DFT results

compound; case; theory; remark; log₁₀ of the forward reaction rate (s⁻¹) including zero-point energy at 125 °C; log₁₀ of the forward reaction rate (s⁻¹) including zero-point energy at 400 °C
O dangling bond (backed by one Si) near the interface of SiO2 on Si(001); 3.8 Å into the amorphous SiO2 from interface 1, total charge 0, reaction: O-H + H′2 → O-H′ + HH′; HSE06 + transition-state theory with a kT/h prefactor; "one path at one site in one model; the reactants have a lower arrangement; this method missed its lab check"; -21.7; -7.3